| Formula | Symmetry | Case | Theory | Remark | Result |
|---|---|---|---|---|---|
| MnRhCoSi | F-43m, #216 | (001)-plane biaxial strain: -1% | PBEsol | - | calculated band gap 0.00 eV |
| Mn6CoNi3 | P4mm, #99 | - | MEAM (force field) | - | lowest optical phonon at the zone centre (negative if imaginary) 51.72 cm⁻¹ |
| UNi5 | F-43m | +4.5% biaxial strain in the (111) plane | PET-OMat-S (machine-learned potential) | - | energy relative to the unstrained cell 46.92 meV/atom; mean in-plane stress, positive in tension 11.77 GPa |
| C5H9NSe3S | P1, #1 | - | HSE06+D3 | doubtful: two programs disagree under rVV10 | hole mass (harmonic mean over directions) 4.451 m_e |
| Sr4Zr3O10 | I4/mmm | +1% uniaxial strain along [100] | SCAN | - | electron effective mass 0.54 electron masses |
| Mg5Au3 | Cmmm, #65 | - | HSE12s | - | density of states within about 0.2 eV of the Fermi level 0.240 states/eV per atom |
| vanadium monotelluride | Cmcm, #63 | - | PBE0-1/3 | - | largest spin moment on one atom 2.498 μB |
| InGaAl3P5 | R3m | +1.2% biaxial strain in the (0001) plane | PET-MAD-S 1.6 (machine-learned potential) | - | volume 21.9 Å³ per atom |
| IrMn7 | Fm-3m, #225 | +1% uniaxial deformation along [001] | PBEsol | - | calculated band gap 0.00 eV |
| AgCu5 | P-62m, #189 | - | MS2 | doubtful: it includes the strain energy of another functional's geometry | formation energy 0.08 eV per atom |
| CeIr3 | R-3m, #166 | -1.6% uniaxial deformation along [11-20] | r2SCAN | doubtful: the cells may differ in a second way, such as a distortion that only some of them made, so their differences needn't come from the stated change | density of states within about 0.4 eV of the Fermi level 1.405 states/eV per atom; energy relative to the unstrained cell 2.694 meV/atom; uniaxial stress, positive in tension -3.009 GPa |
| MgHg2Zn2Se5 | I-4m2 | - | PET-OMAD-S (machine-learned potential) | - | volume 25.5 Å³ per atom |
| SrHgIn3 | I4mm, #107 | at the lattice parameters of SrCuIn3 | HSE06 | - | calculated band gap 0.00 eV |
| Zr2GeC MAX phase | P63/mmc, #194 | - | r2SCAN | - | density 6.697 g/cm³; mean distance to the nearest neighbour 2.456 Å; lattice constant a 3.343 Å; lattice constant c 13.69 Å; mean distance from the Ge site to its 12 nearest neighbours 3.115 Å |
| Sc4Ag2NiAl | R-3m, #166 | - | SevenNet-0 (machine-learned potential) | - | elastic constant C44 11.40 GPa; Poisson's ratio (Hill average) 0.420; longitudinal speed of sound in a polycrystal 4.255 km/s; transverse speed of sound in a polycrystal 1.577 km/s; elastic Debye temperature 199.4 K |
| Zn4NiAuGa2 | P4/mmm, #123 | - | LDA | - | density of states within about 0.2 eV of the Fermi level 0.358 states/eV per atom |
| PuRhIn | P-62m | - | mBEEF | not the ground state | density of states within about 0.2 eV of the Fermi level 2.531 states/eV per atom; spin polarisation near the Fermi level 78.15 %; largest spin moment on one atom 5.382 μB |
| Zr4GaB | P4/mcc | at 10 GPa | AM05 | - | density of states within about 0.4 eV of the Fermi level 0.994 states/eV per atom |
| Ta2Ru4NiPt | P4/mmm, #123 | - | r2SCAN | - | density of states within about 0.2 eV of the Fermi level 0.782 states/eV per atom |
| thortveitite-type manganese pyroarsenate | - | treated as non-magnetic | LDA+U | doubtful: it includes the strain energy of another functional's geometry | energy relative to the ferromagnetic start 3209 meV per Mn atom |
| HgScAu | P63/mmc | - | WC | - | density of states within about 0.4 eV of the Fermi level 0.560 states/eV per atom |
| C14H14N4O6 | P-1, #2 | +1.2% uniaxial deformation along [010] | RS-DDH | - | calculated smallest direct gap 5.205 eV |
| NbW3Se6Te2 | P-6m2, #187 | - | HSE06+D3(BJ) | doubtful: the average over energy may be far from the value at the Fermi level itself, and can even change the other way | density of states within about 0.4 eV of the Fermi level 0.212 states/eV per atom |
| Ti6Fe2Co3Ir | I4mm, #107 | (110)-plane biaxial strain: -1.5% | r2SCAN | doubtful | calculated band gap 0.00 eV |
| In3Al3As5Sb | P3m1, #156 | - | MS-B86bl | - | formation energy -0.30 eV per atom |
| C18H4Cl4N4S4 | P-1, #2 | - | HSE06+D3 | - | calculated band gap 2.01 eV |
| ordered K2Cd0.5Zn0.5Sn | C2/m, #12 | - | MACE-MPA-0 (machine-learned potential) | without LO-TO splitting | highest zone-center phonon 196 cm⁻¹ |
| Fe6InGe | P4/mmm | - | GAM | - | formation energy -0.02 eV per atom |
| BaSrPbF6 | Imm2 | -2% uniaxial strain along [100] | HSE06 | - | calculated band gap 6.38 eV |
| InB2NSb2 | P3m1, #156 | - | r2SCAN | - | bulk modulus 98 GPa |
| silver zinc tin sulfide | Ama2, #40 | - | r2SCAN | - | formation energy -0.47 eV per atom |
| LuCuP2 | P4/nmm, #129 | - | AM05 | doubtful: it includes the strain energy of another functional's geometry | formation energy -0.90 eV per atom |